Crystal; Symmetry; System; measured; Theory; Remark; Result
orthorhombic BaSiOSe₂; P2₁2₁2₁; -; -; HSE06; -; volume 25.8 Å³ per atom
orthorhombic aluminium oxybromide (AlOBr); Pmmn; -; -; r2SCAN+D3(BJ); -; "density 4.165 g/cm³; mean distance to the nearest neighbour 2.058 Å; lattice constant a 3.273 Å; lattice constant b 3.605 Å; lattice constant c 8.306 Å; mean distance from the Al site to its 4 nearest neighbours 1.934 Å"
cubic niobium diselenide (NbSe₂); Pa3̄; -; -; vdW-DF3-opt2; -; "density of states within about 0.4 eV of the Fermi level 1.151 states/eV per atom; shear modulus (Hill average) 28.27 GPa; Young's modulus (Hill average) 77.73 GPa; energy relative to the octahedral (1T) structure 412.0 meV/atom; Poisson's ratio (Hill average) 0.375; longitudinal speed of sound in a polycrystal 4.687 km/s"
Ta; Fd-3m; -; Ta (bcc, Im-3m): bulk modulus 191 GPa; PBEsol; -; bulk modulus 209 GPa
tetragonal Pt₂TiLi; P4/mmm; -; -; MACE-MPA-0 (machine-learned potential); -; lowest optical phonon at the zone centre (negative if imaginary) 91.87 cm⁻¹
NiMoH6; R-3m; -; -; PBEsol+DMFT; -; "largest lasting moment of a d shell in the paramagnet 0.307 μB; largest instantaneous moment of a d shell 1.808 μB; mass enhancement of the quasiparticles 1.233"
tetragonal dimolybdenum boride (Mo₂B); I4/mcm; at the lattice parameters of Mn₂B; -; LAK; -; density of states within about 0.2 eV of the Fermi level 0.448 states/eV per atom
NbIr2Co; P4/mmm; -; -; r2SCAN; -; "density of states within about 0.2 eV of the Fermi level 0.449 states/eV per atom; mean Fermi velocity 5.171 10⁵ m/s; shear modulus (Hill average) 184.3 GPa; Young's modulus (Hill average) 460.9 GPa; elastic constant C11 498.7 GPa; elastic constant C12 197.5 GPa"
triclinic C₅H₁₂Cl₂N₄OZn; P1̄; at 3 gigapascals; -; HSE06+D3(BJ); -; theoretical band gap 5.64 eV
tetragonal Al₂Ta₂Ti; P4/mbm; -; -; PBEsol; -; energy of formation -0.18 eV per atom
trigonal PtIrBaO₆; P312; -; -; LDA; doubtful: it includes the strain energy of another functional's geometry; energy of formation -1.48 eV per atom
Li2TaBiO6; R3; +1.5% shear strain between [0001] and [11-20]; -; HSE06; -; "onset of strong absorption (10 per μm) 3.568 eV; reflectance at 589 nm 15.67 %; refractive index at 589 nm 2.310; extinction coefficient at 589 nm 0.000; refractive index at 193 nm 2.691; extinction coefficient at 193 nm 0.529"
delafossite YCuO2; R-3m; -; -; MACE-MPA-0 (machine-learned potential); -; volume 15.9 Å³ per atom
BaMg2La; Fm-3m; on the lattice of CaMg2La; -; PBEsol; -; "mean distance to the nearest neighbour 3.393 Å; mean distance from the Ba site to its 8 nearest neighbours 3.393 Å"
orthorhombic Np₂KTe₆; Immm; -; -; r2SCAN; -; volume 35.6 Å³ per atom
TaMo2B2; P4/mbm; +2.4% biaxial strain in the (001) plane; -; HSE06; -; "density of states within about 0.2 eV of the Fermi level 0.430 states/eV per atom; energy relative to the unstrained cell 26.26 meV/atom; mean in-plane stress, positive in tension 14.58 GPa"
orthorhombic Al₄Ga₂P₃Sb₃; Pmm2; -; -; HSE06; -; "density 3.989 g/cm³; mean distance to the nearest neighbour 2.469 Å; lattice constant a 4.100 Å; lattice constant b 4.100 Å; lattice constant c 17.47 Å"
rhombohedral RbNCO; R3m; at the lattice parameters of KNCO; -; HSE06; -; theoretical smallest direct gap 6.160 eV
trigonal Sn₂In₃Au₄Sb; P3m1; -; -; SCAN; doubtful: it includes the strain energy of another functional's geometry; energy of formation -0.27 eV per atom
BaMg2Au2; I4/mmm; +1.5% uniaxial strain along [001]; -; v2-sregTM; -; theoretical band gap 0.00 eV
trigonal In₄Cu₆AgAu; P3m1; -; -; mBEEF; -; "reflectance at 589 nm 65.15 %; refractive index at 589 nm 2.442; extinction coefficient at 589 nm 4.023; refractive index at 193 nm 1.036; extinction coefficient at 193 nm 1.860"
MnNi7; Cmmm; on the lattice of MnPd7; -; optPBE-vdW; -; theoretical band gap 0.00 eV
trigonal Y₂SrS₃; P3̄m1; P3m1-ordered, unlike-pair fraction 33%; -; r2SCAN; -; energy of formation -2.33 eV per atom
Si9C7; P3m1; on the lattice of Ge9C7; -; r2SCAN+rVV10; doubtful: a control may not isolate what it is meant to, or may not be quite as described; density of states within about 0.4 eV of the Fermi level 0.164 states/eV per atom